DFT results

According to WC, tetragonal SrLaY₂Co [No. 123] has a density of states within about 0.4 eV of the Fermi energy of 1.212 states/eV per atom. According to PBEsol, a Sn-on-As substitution (6-fold site) in monoclinic BaAs₂O₆ [No. 15] (substituted fraction x = 1/8) (remark: doubtful) has a total spin moment per cell of 0.333 μ_B and a largest on-site spin moment of 0.041 μ_B. According to PBEsol, the (10-10) surface of TaW6 [R-3] (3.4 Å film) has an E_surf of 3.68 J m-2. At the HISS level, a (010)-oriented surface of orthorhombic LuSeO₃Cl [No. 62] (6.8 Å thick) shows a calculated bandgap energy of 6.99 eV. According to r²SCAN, orthorhombic Ni₂GaGe₂ [No. 59] has a lattice constant a of 4.025 angstrom, a b of 4.118 angstrom, a cell length c of 8.402 angstrom, a theoretical density of 7.924 g/cm³, a mean nearest-neighbour (NN) spacing of 2.449 angstrom and a minimum interatomic distance of 2.443 angstrom. At the TM level, monoclinic TaTi₂Ni₃Al₁₈ [No. 5] shows a density of states within about 0.4 eV of the Fermi energy of 0.392 states/eV per atom. According to mBEEF, a F-on-C substitution (6-fold site) in rhombohedral Al₆C₃N₂ [No. 166] (substituted fraction x = 1/12) has a calculated gap between the highest occupied and lowest unoccupied levels of 0.000 eV. According to optPBE-vdW, an As-on-Te substitution in tetragonal Li₈N₂Te [No. 109] (substituted fraction x = 1/4) has a substitution energy of 1.66 eV. According to r²SCAN, monoclinic RbK₃Cu₂As₂ [No. 6] has a calculated largest energy gap near the Fermi level of 1.315 eV and a calculated gap between the highest occupied and lowest unoccupied levels of 1.315 eV. At the HSE12 level, a (010)-oriented surface of orthorhombic Mg₃LaY₂Ir₃ [No. 38] (18.8 Å thick) (remark: doubtful: it includes the strain energy of another functional's geometry) shows an E_surf of 1.27 J m-2. According to HSEsol, tetragonal Nb₂RhCo₂ [No. 127] has a calculated bandgap energy of 0.00 eV. According to PBEsol+DMFT, Fe5Al8 [I-43m] has a maximum dynamically screened moment of a d shell in the paramagnetic state of 1.315 μ_B and a largest unscreened (instantaneous) d-shell local moment of 2.055 μ_B.